DFT results

r2SCAN + a Boltzmann size-effect model predicts that L12 MgAg3 (orientation-averaged, single crystal, diffuse surface scattering (p = 0)) (remark: not checked against measurements; its bulk resistivity comes from a calculation that missed its lab check) has a thin-film resistivity at 295 K and 5 nm thickness of 10.4 μΩ·cm, a thin-film resistivity at 295 K and 10 nm thickness of 7.00 μΩ·cm, a thin-film resistivity at 295 K and 20 nm thickness of 5.07 μΩ·cm and a thin-film resistivity at 295 K and 50 nm thickness of 3.80 μΩ·cm.

r2SCAN + a Boltzmann size-effect model gives L11 PtCu in R-3m ((10-11) top surface, current in that plane and perpendicular to [-12-10], single crystal with fully diffuse surfaces) (remark: not checked against measurements; its bulk resistivity comes from a calculation that missed its lab check) a thin-film resistivity at 295 K and 5 nm thickness of 23.8 μΩ·cm, a thin-film resistivity at 295 K and 10 nm thickness of 14.6 μΩ·cm and a thin-film resistivity at 295 K and 20 nm thickness of 9.64 μΩ·cm.

r2SCAN + a Boltzmann size-effect model predicts that HfIr3 in Pm-3m (J ⟂ [10-1] within the (111) surface plane, single crystal, Fuchs-Sondheimer-type diffuse surfaces with p = 0) (remark: not checked against measurements; its bulk resistivity comes from a calculation that missed its lab check) has a thin-film resistivity at 295 K and 5 nm thickness of 19.1 μΩ·cm, a thin-film resistivity at 295 K and 10 nm thickness of 15.0 μΩ·cm and a thin-film resistivity at 295 K and 20 nm thickness of 12.7 μΩ·cm.

r2SCAN + a Boltzmann size-effect model predicts that Rh2Si in Pnma (J ⟂ [1-10] within the (111) surface plane, single crystal, Fuchs-Sondheimer-type diffuse surfaces with p = 0) (remark: not checked against measurements; its bulk resistivity comes from a calculation that missed its lab check) has a thin-film resistivity at 295 K and 5 nm thickness of 57.3 μΩ·cm, a thin-film resistivity at 295 K and 10 nm thickness of 51.1 μΩ·cm and a thin-film resistivity at 295 K and 20 nm thickness of 48.1 μΩ·cm.

r2SCAN + a Boltzmann size-effect model predicts that AuGa2 in Fm-3m (averaged over orientations, single crystal with fully diffuse surfaces) (remark: not checked against measurements; its bulk resistivity comes from a calculation that missed its lab check) has a thin-film resistivity at 295 K and 5 nm thickness of 20.4 μΩ·cm, a thin-film resistivity at 295 K and 10 nm thickness of 15.4 μΩ·cm, a thin-film resistivity at 295 K and 20 nm thickness of 12.8 μΩ·cm and a thin-film resistivity at 295 K and 50 nm thickness of 11.2 μΩ·cm.

r2SCAN + a Boltzmann size-effect model predicts that YRh2Si2 in I4/mmm (J ⟂ [010] within the (101) surface plane, single crystal, Fuchs-Sondheimer-type diffuse surfaces with p = 0) (remark: not checked against measurements; its bulk resistivity comes from a calculation that missed its lab check) has a thin-film resistivity at 295 K and 5 nm thickness of 24.3 μΩ·cm, a thin-film resistivity at 295 K and 10 nm thickness of 19.3 μΩ·cm and a thin-film resistivity at 295 K and 20 nm thickness of 16.5 μΩ·cm.

r2SCAN + a Boltzmann size-effect model predicts that Mg2Ni3P in R-3m ((11-20)-oriented single crystal, current direction [1-10-1], completely diffuse boundary scattering at the surfaces) (remark: not checked against measurements; its bulk resistivity comes from a calculation that missed its lab check) has a thin-film resistivity at 295 K and 5 nm thickness of 21.3 μΩ·cm, a thin-film resistivity at 295 K and 10 nm thickness of 18.5 μΩ·cm and a thin-film resistivity at 295 K and 20 nm thickness of 17.0 μΩ·cm.

r2SCAN + a Boltzmann size-effect model predicts that CrB-type NiB ((100)-oriented single crystal, current direction [001], completely diffuse boundary scattering at the surfaces) (remark: not checked against measurements; its bulk resistivity comes from a calculation that missed its lab check) has a thin-film resistivity at 295 K and 5 nm thickness of 15.2 μΩ·cm, a thin-film resistivity at 295 K and 10 nm thickness of 12.0 μΩ·cm and a thin-film resistivity at 295 K and 20 nm thickness of 10.1 μΩ·cm.